DFT results

GeHg2Te4 in I-4
functional: r²SCAN+rVV10
atomic volume: 33 Å³ per atom